Computed values

With PBEsol, we obtain for Sc3Rh3Fe2CoCd3 (space group Imm2) a density of 8.502 g/cm3, a mean nearest-neighbour (NN) spacing of 2.685 Å, a cell length a of 4.433 Å, a lattice parameter b of 13.30 Å, a cell length c of 6.305 Å and a mean separation ⟨d⟩ between iron and its 8 closest neighbors of 2.740 Å.
Calculations on Ge3C (space group P-3m1) with HSE06 (remark: without LO-TO splitting) yield a highest optical phonon frequency at Γ of 664 cm⁻¹.
Calculations on CaInAlTe4 (space group P4/nbm) with r²SCANh+SOC yield a calculated direct band gap of 1.587 eV.
Calculations on Ge4S6SeTe (space group R3m) with PBEsol (remark: without LO-TO splitting) yield a highest optical phonon frequency at Γ of 319 cm⁻¹.
With r²SCAN, we obtain for 15R-SiC (at 10 GPa) an ε_s of 9.7. As measured, SiC (15R, R3m) at ambient pressure has a static permittivity of 9.66 (in the basal plane, 300 K).
With PBEsol, we obtain for LaBiO2Se (space group P21/m) (+3% [001] uniaxial strain) a strain energy E_s of 5.955 meV atom⁻¹ and a uniaxial stress (tension positive) of 3.045 GPa.
With r²SCAN, we obtain for Ti3Ga (space group Pm-3n) a cell length a of 5.055 Å, a density of 5.483 g/cm3 and a mean nearest-neighbour (NN) spacing of 2.602 Å.
With PBEsol, we obtain for Y4GaN5 (space group Immm) a directional harmonic mean hole mass ⟨1/m_h*⟩⁻¹ of 0.421 m_0, a G_Hill of 84.56 GPa, a Hill-averaged Young's modulus of 217.7 GPa, a Voigt-Reuss-Hill Poisson ratio ν_VRH of 0.287 and a polycrystalline longitudinal elastic wave velocity v_l of 6.814 km/s.
Calculations on MgIrZn (space group Imma) with LDA yield a calculated energy band gap of 0.00 eV.
Calculations on TiRu4 (space group I4/m) with PBEsol yield a cell volume per atom of 13.8 A^3/atom.
With WC, we obtain for Hf2PdTe6 (space group R-3) a N(E) within ~0.4 eV of E_F of 0.519 states/eV per atom.
Calculations on LaAu2Zn2 (space group I4/mmm) (+1.5% uniaxial strain along [001], other dimensions held) with HSE06 yield a N(E) within ~0.2 eV of E_F of 0.490 states/eV per atom.
Calculations on CaZnP (space group C2/m) with PET-OMat-S (machine-learned potential) yield a formation enthalpy of -0.77 eV/atom.
With PBEsol, we obtain for Zr2ZnGa3 (space group R-3m) a lowest Γ-point phonon frequency excluding acoustic modes (imaginary reported as negative) of 83.72 cm⁻¹, a phonon-limited in-plane resistivity ρ_ab at 300 K of 30.95 uOhm cm, an e-ph resistivity at 300 K (I ∥ c) of 35.22 uOhm cm, an EPC constant λ of 0.166 and an electronic mean free path at T = 300 K of 7.408 nm.
With DD-RSH-CAM, we obtain for CsRb2YI6 (space group R3) a calculated energy band gap of 6.43 eV.
Calculations on CoPt3 (space group Pm-3m) (-1.5% equibiaxial strain in (001)) with HSE06 yield a calculated energy band gap of 0.00 eV.
Calculations on MgZnTe2 (space group P-4m2) with BLYP yield a calculated direct band gap of 1.662 eV.
Calculations on AgAu5Zn2 (space group I4/mmm) with r²SCAN yield a cell volume per atom of 16.6 A^3/atom.
With HSE06, we obtain for Cu2CdGeS2Se2 (space group Fmm2) (-2.4% equibiaxial strain in (001)) a lowest Γ-point phonon frequency excluding acoustic modes (imaginary reported as negative) of 54.47 cm⁻¹.
With r²SCAN, we obtain for MgCaZn3Se5 (space group Imm2) a directional harmonic mean hole mass ⟨1/m_h*⟩⁻¹ of 0.897 m_0.
With PBEsol, we obtain for YAgS2 (space group C2) a cell volume per atom of 21.2 A^3/atom.
Calculations on GaAuO3 (space group Cmmm) with r²SCAN yield a cell volume per atom of 11.5 A^3/atom.
With LC-ωPBE, we obtain for ordered InP0.75Sb0.25 (space group R3m) a calculated energy band gap of 4.10 eV.
Calculations on BAl4As5 (space group I-4) with GFN1-xTB (tight binding) yield an elastic stiffness constant C44 of 47.32 GPa, a Voigt-Reuss-Hill Poisson ratio ν_VRH of 0.303, an estimated Vickers hardness (empirical correlation) of 5.359 GPa, a polycrystalline longitudinal elastic wave velocity v_l of 5.477 km/s, a v_t (polycrystal) of 2.912 km/s and a Debye temperature (elastic) of 359.5 K.